Task: estimate the HSE06+D3 result for N3Cl (space group Cmc21) (at 2 GPa).
Answer: maximum distance from Cl to its first-shell neighbors 1.716 Å and (V − V$_{0}$)/V$_{0}$ -15.54 %

Task: estimate the DFT-PBEsol result for tetragonal CoIr$_{3}$ (space group I4/mmm, #139) (with the lattice vectors of CoPt$_{3}$).
Answer: DOS near E$_{F}$ (about ±0.2 eV) 1.252 states/eV per atom, ⟨v$_{F}$⟩ 4.017 10⁵ m/s, spin polarization P close to the Fermi level -3.91 %, maximum local spin moment 1.464 μ_B and orbital part of the moment on the most strongly magnetic element 0.024 μ_B

Task: estimate the DFT (LDA) result for tetragonal ZrMnRh$_{2}$ (space group P4/mmm, #123).
Answer: net magnetization 0.00 μB per atom

Task: estimate the DFT (r2SCAN) result for MgZn4STe4 (space group I-4m2) (+4.5% uniaxial strain along [110]).
Answer: volume 27.9 Å³ per atom

Q: What does MS-PBEl give for orthorhombic Au$_{6}$CdAs (space group Pmm2, #25)?
A: The DOS near E$_{F}$ (about ±0.2 eV) is 0.276 states/eV per atom.

Q: What does hybrid DFT (HSE06) give for hexagonal ScV$_{2}$ (space group P6/mmm, #191)?
A: The volume is 16.2 Å³ per atom.

Q: What does MS-B86bl give for CsTaCl6 (space group F-43m)?
A: The enthalpy of formation is -1.54 eV atom⁻¹.
Experiment gives CsTaCl6 (phase not stated) a formation enthalpy of -1410 kJ/mol (single crystal, 298 K).

Q: What does DFT-PBEsol give for orthorhombic Pt$_{5}$Cu$_{7}$ (space group Cmmm, #65) (with the lattice vectors of Ni$_{5}$Cu$_{7}$)?
A: The calculated E$_{gap}$ is 0.00 eV.